Computed values

HSE06-D3(BJ)//r2SCAN+rVV10 predicts that tetrakis(tert-butoxo)hafnium adsorbed on a full inhibitor layer of trimethoxy(propyl)silane (bound by Si(nPr)(OMe)3 + H* → SiC5H13O2* + CH4O; 2.5 per nm²) on amorphous HfO2 with 6.7×10¹⁴ OH/cm² (1.19 nm² cell) (remark: not checked against measurements; crowded by its periodic images; one patch of a glass that a learned potential made) has a molecular adsorption energy (negative if bound) of -0.95 eV.

r2SCAN+rVV10 predicts that tricarbonyl(trimethylenemethane)ruthenium adsorbed on a full inhibitor layer of butanoic acid (bound by nPrCOOH + NH2* → C4H7O2* + NH3; 4.3 per nm²), less one molecule per cell, on NH2/NH-terminated amorphous Si3N4 (4.3 NH2/nm², 4.3 NH/nm²) (1.16 nm² cell) (remark: not checked against measurements; one patch of a glass that a learned potential made; the slab has a lower form) has a molecular adsorption energy (negative if bound) of -0.60 eV.

r2SCAN+rVV10 predicts that dichlorobis(cyclopentadienyl)hafnium adsorbed on a full inhibitor layer of bis(dimethylamino)dimethylsilane (bound by SiMe2(NMe2)2 → SiC6H17N2* + ½ H2; 1.9 per nm²) on clean (0001) facet of Ru (1.57 nm² cell) (remark: not checked against measurements) has a molecular adsorption energy (negative if bound) of -0.65 eV.

r2SCAN+rVV10 gives MoO2Cl2 adsorbed on a full inhibitor layer of benzenethiol (bound by PhSH + OH* → C6H5S* + H2O; 2.7 per nm²), less one molecule per cell, on amorphous Al2O3 with 7.2×10¹⁴ OH/cm² (1.11 nm² cell) (remark: not checked against measurements; one patch of a glass that a learned potential made; the slab has a lower form) a molecular adsorption energy (negative if bound) of -1.34 eV.

rev-vdW-DF2//r2SCAN+rVV10 gives Mo(CO)6 adsorbed on a full inhibitor layer of hexanethiol (bound by HexSH → C6H13S* + ½ H2; 6.1 per nm²), less one molecule per cell, on clean (110) facet of W (1.48 nm² cell) (remark: not checked against measurements; the reference layer relaxed to a lower form) a molecular adsorption energy (negative if bound) of -0.41 eV.

rev-vdW-DF2//r2SCAN+rVV10 gives HfCl4 adsorbed on a full inhibitor layer of butanethiol (bound by BuSH → C4H9S* + ½ H2; 5.4 per nm²), less one molecule per cell, on bare Pt(111) (1.67 nm² cell) (remark: not checked against measurements) a molecular adsorption energy (negative if bound) of -0.35 eV.

r2SCAN+rVV10 gives TiBr4 adsorbed on amorphous SiO2 with a methylated surface, used as a model of SiOCH, having 2.8 Si-CH3 and 1.4 OH per square nanometer (1.45 nm² cell) (remark: not checked against measurements; one patch of a glass that a learned potential made; the slab may have a lower form) a molecular adsorption energy (negative if bound) of -0.57 eV.

rev-vdW-DF2//r2SCAN+rVV10 gives (dimethylamino)trimethylsilane adsorbed on clean (111) facet of Ir (1.02 nm² cell) (remark: this method missed its lab check on desorption) a molecular adsorption energy (negative if bound) of -1.08 eV.

rev-vdW-DF2//r2SCAN+rVV10 gives tricarbonyl(cycloheptatriene)molybdenum adsorbed on a full inhibitor layer of butylphosphonic acid (bound by BuPO3H2 → PC4H10O3* + ½ H2; 5.6 per nm²), less one molecule per cell, on clean TiN(100) surface (1.78 nm² cell) (remark: not checked against measurements; its electronic state is in doubt) a molecular adsorption energy (negative if bound) of -0.48 eV.

r2SCAN+rVV10 predicts that SiH3Cl adsorbed on Cl-terminated Si(100)-(2×1), one Cl per surface dimer atom (1.18 nm² cell) (remark: not checked against measurements) has a molecular adsorption energy (negative if bound) of -0.20 eV.

r2SCAN+rVV10 predicts that RuO4 adsorbed on a full inhibitor layer of (dimethylamino)dimethyl(octyl)silane (bound by SiMe2(nOct)(NMe2) → SiC12H28N* + ½ H2; 1.3 per nm²) on clean (111) facet of Cu (1.48 nm² cell) (remark: not checked against measurements) has a molecular adsorption energy (negative if bound) of -4.01 eV.

RPBE//r2SCAN+rVV10 predicts that (tert-butylimido)tris(dimethylamido)tantalum adsorbed on clean (110) facet of Mo (1.12 nm² cell) (remark: not checked against measurements) has a molecular adsorption energy (negative if bound) of 0.00 eV.

r2SCAN+rVV10 predicts that bis(ethylcyclopentadienyl)ruthenium adsorbed on a full inhibitor layer of butylphosphonic acid (bound by BuPO3H2 + OH* → PC4H10O3* + H2O; 4.7 per nm²), less one molecule per cell, on amorphous Ta2O5 with 4.7 OH per nm² (1.27 nm² cell) (remark: not checked against measurements; one patch of a glass that a learned potential made; the reference layer relaxed to a lower form; the slab has a lower form) has a molecular adsorption energy (negative if bound) of -0.75 eV.

r2SCAN+rVV10 predicts that HfCl4 adsorbed on amorphous MoO3 with 4.1 OH per nm² (a model of molybdenum's native oxide) (1.46 nm² cell) (remark: not checked against measurements; one patch of a glass that a learned potential made) has a molecular adsorption energy (negative if bound) of -1.16 eV.

rev-vdW-DF2//r2SCAN+rVV10 predicts that bis(ethylcyclopentadienyl)ruthenium adsorbed on a full inhibitor layer of (dimethylamino)trimethylsilane (bound by SiMe3(NMe2) + H* → SiC3H9* + C2H7N; 2.8 per nm²) on Cu2O(100) with 5.6 bridging OH per nm² (a model of copper's native oxide) (1.43 nm² cell) (remark: not checked against measurements) has a molecular adsorption energy (negative if bound) of -0.63 eV.

ωB97M-V//r2SCAN+rVV10 gives PH3 adsorbed on Si0.5Ge0.5(100)-(2×1) slab with one H adsorbed on each atom of the surface dimers (1.22 nm² cell) (remark: not checked against measurements; one random arrangement of the alloy) a molecular adsorption energy (negative if bound) of -0.30 eV.